decomposition of surface-bound MoF5 to surface-bound MoF4 and F on Mo(110) with 10.7 coadsorbed O atoms per nm², 1.12 nm² cell | RPBE//rev-vdW-DF2 (remark: the layer has a lower arrangement that the search missed; the barrier may be too high, as the path starts above the reactants' lowest state; the layer rearranges into a higher form than its reference, and a lower one may exist) | energy of the transition state relative to the gas-phase reactant 0.94 eV | energy of the transition state less that on the clean surface, both relative to the gas 3.43 eV
Si2H6* dissociation to SiH3SiH2* + H* on the (112) face of Si-terminated tetragonal MoSi2 carrying 9.7 CO per nm², 1.24 nm² cell | rev-vdW-DF2 (remark: this method missed its lab check on clean surfaces' barriers; the layer has a lower arrangement that the search missed; the surface itself rearranges; the layer rearranges into a higher form than its reference, and a lower one may exist; may include a further rebuilding of the surface; a lower path may have been missed; any barrier to entering the layer is left out; the top lies below the separated reactants or products) | energy of the transition state relative to the gas-phase reactant -0.02 eV
decomposition of surface-bound SiH4 to surface-bound SiH3 and H on Ir(211) with 14.6 coadsorbed F atoms per nm², 1.09 nm² cell | optB88-vdW//rev-vdW-DF2 (remark: the same calculation in rev-vdW-DF2 missed its lab check on clean surfaces' barriers; the layer has a lower arrangement that the search missed; counts from the reactant's rearranged layer; the top may be too high, as its layer is in a higher form than the reactant's; the barrier may be too low, as DFT didn't follow the whole path; any barrier to entering the layer is left out) | energy of the transition state relative to the gas-phase reactant 0.15 eV
reaction RuCl4* → RuCl3* + Cl* on Ru/Si-terminated CsCl-type RuSi(110) precovered with 4.1 I per nm², 0.97 nm² cell | rev-vdW-DF2 (remark: this method missed its lab check on clean surfaces' barriers; the saddle has no imaginary mode on a rigid slab; the layer rearranges into a higher form than its reference, and a lower one may exist) | energy of the transition state relative to the gas-phase reactant -2.32 eV | energy of the transition state less that on the clean surface, both relative to the gas 1.66 eV
elementary step Ti(C6H6)2* → Ti(C6H6)* + C6H6* on the Si-terminated C54-TiSi2(111) slab bearing 8.8 Cl per nm², 1.82 nm² cell | r²SCAN+rVV10//rev-vdW-DF2 (remark: the same calculation in rev-vdW-DF2 missed its lab check on clean surfaces' barriers; the layer has a lower arrangement that the search missed; the barrier may be far too high, as the path may not begin at the reactant's lowest pose; the surface itself rearranges; the layer rearranges into a higher form than its reference, and a lower one may exist; may include a further rebuilding of the surface; any barrier to entering the layer is left out; DFT didn't follow the whole path) | energy of the transition state relative to the gas-phase reactant -1.15 eV
reaction Rh(EtCp)(cod)* → Rh(cyclo[C(CHCH3)CHCHCHCH])(cod)* + H* on Rh(211) precovered with 7.9 NH per nm², 1.78 nm² cell, cod: 1,5-cyclooctadiene | optB88-vdW//rev-vdW-DF2 (remark: the same calculation in rev-vdW-DF2 missed its lab check on clean surfaces' barriers; any barrier to entering the layer is left out) | energy of the transition state relative to the gas-phase reactant -0.32 eV
reaction SiH3N(CH3)2* → N(CH3)2* + SiH3* on Co/Si-terminated CoSi(100) precovered with 3.4 CH2CHCH2 per nm², 1.17 nm² cell | rev-vdW-DF2 (remark: this method missed its lab check on clean surfaces' barriers; the layer rearranges into a higher form than its reference, and a lower one may exist; only an estimate, as no saddle converged) | energy of the transition state relative to the gas-phase reactant 0.63 eV | energy of the transition state less that on the clean surface, both relative to the gas 1.66 eV
SiH2Cl–Cl bond-breaking step SiH2Cl2* → SiH2Cl* + Cl* on Si-terminated NiSi2(111) with 5.2 CH2CHCH2 nm⁻² preadsorbed, 1.15 nm² cell | r²SCAN+rVV10//rev-vdW-DF2 (remark: the same calculation in rev-vdW-DF2 missed its lab check on clean surfaces' barriers; the layer has a lower arrangement that the search missed; the surface itself rearranges; the layer rearranges into a higher form than its reference, and a lower one may exist; the search may have missed a lower arrangement of the layer; the barrier may be too low, as DFT didn't follow the whole path) | energy of the transition state relative to the gas-phase reactant 1.20 eV
reaction Ru(EtCp)(dmpd)* → Ru(dmpd)* + (EtCp)* on Ru(10-15) precovered with 1.2 dmpd per nm², 1.69 nm² cell, dmpd: 2,4-dimethylpentadienyl | RPBE//rev-vdW-DF2 (remark: the barrier may be far too high, as the path may not begin at the reactant's lowest pose) | energy of the transition state relative to the gas-phase reactant 2.77 eV
reaction Si(CH3)3(OCH(CH2N(CH3)2)(CH3))* → dmap* + Si(CH3)3* on Cu(111), dmap: 1-dimethylamino-2-propoxide | RPBE//rev-vdW-DF2 | energy of the transition state relative to the gas-phase reactant 3.08 eV
the reaction IrCl(CO)3* → IrCl(CO)2* + CO* on Al/Ir-terminated IrAl(110) precovered with 3.9 C2H5 per nm², 1.02 nm² cell | r²SCAN+rVV10//rev-vdW-DF2 (remark: the same calculation in rev-vdW-DF2 missed its lab check on clean surfaces' barriers; any barrier to entering the layer is left out) | energy of the transition state relative to the gas-phase reactant -3.06 eV
reaction ScCp3* → ScCp2* + (Cp)* on Al/Sc-terminated Al3Sc(111) precovered with 10.3 Sc per nm², 2.03 nm² cell | RPBE//rev-vdW-DF2 (remark: the program warned about an electronic state; only an estimate, as no saddle converged) | energy of the transition state relative to the gas-phase reactant -0.78 eV
reaction CoCp(CO)2* → Co(cyclo[CCHCHCHCH])(CO)2* + H* on Si-terminated CoSi2(111) precovered with 2.0 (Cp) per nm², 1.49 nm² cell | RPBE//rev-vdW-DF2 (remark: the layer rearranges into a higher form than its reference, and a lower one may exist; the search may have missed a lower arrangement of the layer) | energy of the transition state relative to the gas-phase reactant 1.56 eV | energy of the transition state less that on the clean surface, both relative to the gas 0.49 eV
reaction Al(N(CH3)2)3* → Al(N(CH3)2)2* + N(CH3)2* on Al-terminated θ-CuAl2(001) precovered with 2.2 dmap per nm², 1.83 nm² cell, dmap: 1-dimethylamino-2-propoxide | RPBE//rev-vdW-DF2 (remark: the surface itself rearranges; the layer rearranges into a higher form than its reference, and a lower one may exist; any barrier to entering the layer is left out) | energy of the transition state relative to the gas-phase reactant 2.46 eV
reaction Ru(C6H6)(chd)* → Ru(cyclo[CH2CHCHCHCHCH])(C6H6)* + H* on Al-terminated RuAl(100) precovered with 1.2 chd per nm², 1.61 nm² cell, chd: 1,3-cyclohexadiene | RPBE//rev-vdW-DF2 | energy of the transition state relative to the gas-phase reactant 1.95 eV | energy of the transition state less that on the clean surface, both relative to the gas 0.61 eV
splitting of AlH(CH3)2* into AlH(CH3)* and CH3* on the aluminum-terminated (110) face of Al3Ta already carrying 17.9 adsorbed tantalum atoms per square nanometer, 1.4 nm² cell | rev-vdW-DF2 (remark: this method missed its lab check on clean surfaces' barriers; the barrier may be too high, as the path starts above the reactants' lowest state; further bonds break past the saddle) | energy of the transition state relative to the gas-phase reactant -3.30 eV | energy of the transition state less that on the clean surface, both relative to the gas -2.10 eV
reaction Ti(N(CH3)2)2Cl2* → Ti(CH3NCH2)(N(CH3)2)Cl2* + H* on Al-terminated Al3Ti(110) precovered with 17.1 Al per nm², 1.4 nm² cell | RPBE//rev-vdW-DF2 | energy of the transition state relative to the gas-phase reactant 1.74 eV
reaction Hf(N(CH3)2)3(Cp)* → Hf(cyclo[CCHCHCHCH])(N(CH3)2)3* + H* on Hf/N-terminated HfN(100) | RPBE//rev-vdW-DF2 | energy of the transition state relative to the gas-phase reactant 1.46 eV
AlH(CH3)2* dissociation to Al(CH3)2* and H* on the Al/Co-terminated CoAl(110) surface at a preadsorbed CH3 coverage of 6.6 nm⁻², 0.91 nm² cell | rev-vdW-DF2 (remark: this method missed its lab check on clean surfaces' barriers) | energy of the transition state relative to the gas-phase reactant -1.63 eV | energy of the transition state less that on the clean surface, both relative to the gas 0.90 eV
the reaction SiH2Cl2* → SiH2Cl* + Cl* on Si-terminated NbSi2(10-12) precovered with 7.8 CH3 per nm², 1.53 nm² cell | rev-vdW-DF2 (remark: this method missed its lab check on clean surfaces' barriers; the surface itself rearranges; the layer rearranges into a higher form than its reference, and a lower one may exist; may include a further rebuilding of the surface; any barrier to entering the layer is left out) | energy of the transition state relative to the gas-phase reactant 0.61 eV
reaction Ti(CH3)Cl3* → Ti(CH2)Cl3* + H* on Al-terminated γ-TiAl(110) precovered with 17.5 Al per nm², 1.37 nm² cell | rev-vdW-DF2 (remark: this method missed its lab check on clean surfaces' barriers; DFT didn't follow the whole path) | energy of the transition state relative to the gas-phase reactant -0.04 eV | energy of the transition state less that on the clean surface, both relative to the gas 0.91 eV
SiH4(ads) → SiH3(ads) + H(ads) on TaSi2(10-12) (Si termination, Br precoverage 7.9 nm⁻²), 1.53 nm² cell | rev-vdW-DF2 (remark: this method missed its lab check on clean surfaces' barriers; the layer has a lower arrangement that the search missed; the surface itself rearranges; the layer rearranges into a higher form than its reference, and a lower one may exist; may include a further rebuilding of the surface; getting through the layer probably has a higher barrier) | energy of the transition state relative to the gas-phase reactant 0.97 eV
the reaction SiFI3* → SiI3* + F* on Ni/Si-terminated NiSi(010) (axes b < a < c) | RPBE//rev-vdW-DF2 (remark: it probably has a faster way to split; only an estimate, as no saddle converged; a reactant or product has no intact minimum) | energy of the transition state relative to the gas-phase reactant 0.72 eV
step HF* → F* + H* on the Si-terminated Mo3Si(110) surface with a F precoverage of 8.9 nm⁻², 1.35 nm² cell | r²SCAN+rVV10//rev-vdW-DF2 (remark: the same calculation in rev-vdW-DF2 missed its lab check on clean surfaces' barriers; the surface itself rearranges; any barrier to entering the layer is left out) | energy of the transition state relative to the gas-phase reactant -0.14 eV
RhF6* dissociation to RhF5* and F* on the Al/Rh-terminated RhAl(110) surface at a preadsorbed C2H5 coverage of 4.0 nm⁻², 1.01 nm² cell | optB88-vdW//rev-vdW-DF2 (remark: the same calculation in rev-vdW-DF2 missed its lab check on clean surfaces' barriers; the layer rearranges into a higher form than its reference, and a lower one may exist; any barrier to entering the layer is left out) | energy of the transition state relative to the gas-phase reactant -7.14 eV
the reaction AlH3(N(CH3)3)* → AlH3* + N(CH3)3* on Al/Ni-terminated NiAl(110) precovered with 2.4 dmap per nm², 1.64 nm² cell, dmap: 1-dimethylamino-2-propoxide | optB88-vdW//rev-vdW-DF2 (remark: the same calculation in rev-vdW-DF2 missed its lab check on clean surfaces' barriers; the layer has a lower arrangement that the search missed; the barrier may be far too high, as the path may not begin at the reactant's lowest pose; any barrier to entering the layer is left out) | energy of the transition state relative to the gas-phase reactant -0.80 eV